Calculations on the point defect P_Se (site 2 of 3) in Ta2PdSe6 (tantalum palladium selenide) (No. 12) (1-in-18 replacement) with HSE06+D3(BJ) yield an energy of substitution of 1.51 eV. With r²SCAN+rVV10, we obtain for N substituting for O (site 4 of 4) in SrCaSn2O6 (Pmn21) (1 in 24) (remark: doubtful: it includes the strain energy of another functional's geometry) an energy of substitution of 5.20 eV. With AM05, we obtain for the point defect Mn_Ni in PdNi2S4 (palladium nickel sulfide) (No. 141) (1-in-8 replacement) (remark: doubtful: it includes the strain energy of another functional's geometry) an energy of substitution of -0.60 eV. With SevenNet-0 (machine-learned potential), we obtain for the point defect Si_B (next to 3 As and 1 P) in B4NP2As (No. 8) (1-in-16 replacement) (remark: doubtful: it relaxed to a cell whose proportions differ from the given one's by over 8%) an energy of substitution of 1.36 eV. With r2SCAN, we obtain for the point defect In_Zn (site 2 of 3) in Zn2SiO4-V (No. 74) (1-in-8 replacement) an energy of substitution of 2.23 eV. Calculations on the point defect Bi_Se (next to 4 Cu) in Cu4TeSe5 (No. 59) (1-in-20 replacement) with PBEsol yield an energy of substitution of 1.00 eV. Calculations on the point defect Sn_In (next to 1 As and 3 Sb) in In3AlAs2Sb2 (No. 160) (1-in-12 replacement) with SCAN (remark: doubtful: it includes the strain energy of another functional's geometry) yield an energy of substitution of 0.80 eV. With LAK, we obtain for the point defect Al_Sn in Zr5Pb3Sn intermetallic (No. 193) (1-in-4 replacement) (remark: doubtful: it includes the strain energy of another functional's geometry) an energy of substitution of -0.35 eV. With SG4, we obtain for P substituting for Ag in AgAlTe2 (I-42d) (1 in 8) (remark: doubtful: it includes the strain energy of another functional's geometry) an energy of substitution of 2.09 eV. With rVV10, we obtain for the point defect Al_Hf in CdI2-type HfTe2 (1-in-9 replacement) an energy of substitution of 1.78 eV. Calculations on the point defect W_Ti in ZrTiGe (zirconium titanium germanide) (No. 139) (1-in-10 replacement) with r²SCAN+SOC (remark: doubtful: it includes the strain energy of another functional's geometry) yield an energy of substitution of 0.40 eV. With PBEsol, we obtain for the point defect Hf_V in VMo intermetallic (No. 221) (1-in-16 replacement) an energy of substitution of 0.82 eV. With PBEsol, we obtain for the point defect As_Sn in stannite Ag2ZnSnS4 (1-in-4 replacement) an energy of substitution of 1.57 eV. Calculations on the point defect Te_Cl (site 2 of 2) in Ag4Cl3Br (No. 121) (1-in-12 replacement) with PET-OMat-S (machine-learned potential) yield an energy of substitution of 1.60 eV. With PBEsol, we obtain for S substituting for P (site 2 of 2) in Ta5As2P3 (P-6m2) (1 in 9) an energy of substitution of -0.14 eV. Calculations on Zn substituting for Pd (site 3 of 4) in Ti2Pd9Ge (P4/mmm) (1 in 36) with PBEsol yield an energy of substitution of 0.24 eV. With PBEsol, we obtain for Sc substituting for Ba in BaSrHfZrO6 (P21) (1 in 4) an energy of substitution of 1.94 eV. With optPBE-vdW, we obtain for the point defect Cd_In in InGaSe3 (indium gallium selenide) (No. 11) (1-in-8 replacement) an energy of substitution of 0.66 eV. Calculations on Al substituting for Ga in LaRh2GaGe (I4mm) (1 in 5) with PBEsol yield an energy of substitution of -0.07 eV. Calculations on the point defect Na_Zn (site 2 of 8) in ZnS (zinc sulfide) (No. 156) (1-in-24 replacement) with HSE06 (remark: doubtful: it includes the strain energy of another functional's geometry) yield an energy of substitution of 1.89 eV. With PBEsol, we obtain for the point defect Cd_Zn in Zn2Ti3O8 (zinc titanium oxide) (No. 12) (1-in-4 replacement) an energy of substitution of 0.78 eV. With r2SCAN, we obtain for the point defect Ga_Zn in SrAu3Zn2 intermetallic (No. 191) (1-in-12 replacement) an energy of substitution of -0.01 eV. With HSE06, we obtain for the point defect Ag_Cu in WPd3Cu2 intermetallic (No. 123) (1-in-8 replacement) an energy of substitution of 0.41 eV. Calculations on the point defect Ag_Zn in defect chalcopyrite ZnGa2Se4 (No. 82) (1-in-5 replacement) with HSE06 (remark: doubtful: it includes the strain energy of another functional's geometry) yield an energy of substitution of 2.42 eV. With r2SCAN, we obtain for the point defect P_Ge in Sn4GeSi3 (No. 38) (1-in-4 replacement) an energy of substitution of 0.28 eV. With rVV10, we obtain for the point defect Bi_S (next to 2 Mo and 1 Nb) in NbMo3S3Se5 (No. 8) (1-in-6 replacement) (remark: doubtful: it relaxed to a cell whose proportions differ from the given one's by over 8%) an energy of substitution of 2.26 eV. Calculations on the point defect Mg_Tl in Ba2TlNbO6 (barium thallium niobium oxide) (No. 87) (1-in-4 replacement) with HSE06 (remark: doubtful: the cell isn't fully relaxed) yield an energy of substitution of -2.49 eV. With SG4, we obtain for the point defect C_N (next to 4 Ti and 2 Zr) in HfZr2Ti3N6 (hafnium zirconium titanium nitride) (No. 10) (1-in-12 replacement) (remark: doubtful: it includes the strain energy of another functional's geometry) an energy of substitution of 1.57 eV. With r²SCAN+SOC, we obtain for the point defect B_P in TaP (tantalum phosphide) (No. 109) (1-in-18 replacement) (remark: doubtful: it includes the strain energy of another functional's geometry) an energy of substitution of 2.29 eV. With r²SCAN+rVV10, we obtain for the point defect Cr_Ca in triclinic CaGe2O5 (1-in-4 replacement) an energy of substitution of 4.31 eV. Calculations on the point defect Ga_Si (site 5 of 5) in CaSi2O5 (No. 2) (1-in-8 replacement) with PBEsol yield an energy of substitution of 5.00 eV. Calculations on the point defect Br_Te in Zr7Te (zirconium telluride) (No. 225) (1-in-4 replacement) with HSE06 yield an energy of substitution of 2.39 eV.